gaseous ZrCl3(OiPr)⁺, doublet, cation of: trichloro(isopropoxo)zirconium by ωB97X-D3(BJ) => distance from central Zr to ligand Cl 2.283 Å, Zr–O distance 2.077 Å, smallest Cl–Zr–Cl valence angle 112 °, largest Cl–Zr–Cl bond angle 114 °, minimum bond angle θ(Cl–Zr–O) 101 °, max. bond angle Cl-Zr-O 110 °
gaseous ZrCl(NMe2)⁻, doublet, anion of: chloro(dimethylamido)zirconium by ωB97X-D3(BJ) => Zr–Cl distance 2.431 Å, Zr–N distance 2.060 Å, ∠Cl–Zr–N 142 °